Calculations on orthorhombic BiAu2Cs4As (Amm2) with r2SCAN+rVV10 yield an energy spacing of the two uppermost valence bands of 0.63 eV. With r2SCAN+rVV10, we obtain for trigonal HoCeCs2Se4 (P-3m1) a heat of formation of -2.02 eV/atom.